DFT results

amorphous InGaZnO4 generated with a cooling rate of 3 K/ps, In atom (neighbours O at 2.06, 2.08, 2.12, 2.16 and 2.24 Å; nearest metal Ga at 3.13 Å; 4.81 Å from the defect) at an O vacancy holding one H (charge 0; as H on metal; the missing O was bonded to 1 In, 1 Ga and 2 Zn; nearest metals Ga at 2.0 Å, In at 2.1 Å, Zn at 2.1 Å, Ga at 2.9 Å and Zn at 3.3 Å)
functional: LAK on r²SCAN geometries
remark: a learned potential made the glass; this form is never the stable one in HSE06
s contribution to the local spin moment in the PAW sphere: 0.001 electrons
p contribution to the atom's net spin in its projector augmented-wave (PAW) sphere: 0.001 electrons
nd↑ − nd↓ in the atom's PAW sphere: 0.000 electrons